* Ge2 La1 Ru2 in I4/mmm: WC (remark: doubtful: it includes the strain energy of another functional's geometry) formation energy -0.6 eV/atom
* Ge4 Sn1 in I41/a: PBEsol formation energy 0.0 eV/atom
* Ge2 La1 Ni1 in Cmcm: r²SCAN+rVV10 formation energy -0.8 eV/atom
* Al1 Ge1 Te3 in P-31m, freestanding sheet, thickness 1 layer: vdW-DF-cx (remark: doubtful: it includes the strain energy of another functional's geometry) formation energy -0.2 eV/atom
* Ge1 Mg6 Si3 Y4 in P1: PBEsol formation energy -0.5 eV/atom
* As2 Au1 Ba2 Cu1 in C2/m: vdW-DF (remark: doubtful: it includes the strain energy of another functional's geometry) formation energy -0.9 eV/atom
* Au2 Cu2 Li1 Zr1 in Imm2: rSCAN (remark: doubtful: it includes the strain energy of another functional's geometry) formation energy -0.2 eV/atom
* N2 S1 Te2 Y4 in C2/m: PBEsol formation energy -1.8 eV/atom